| crystal | space group | functional | result |
|---|---|---|---|
| Y4Rh3Pd | P4/mmm | HSE06 | volume 20 Å³ per atom |
| Sr2RuH6 | Fm-3m | PBEsol | lowest optical phonon at the zone centre (negative if imaginary) 135.0 cm⁻¹; mean electronic relative permittivity 4.470; long-wavelength refractive index (mean over directions) 2.114; birefringence (extraordinary less ordinary index) 0.000 |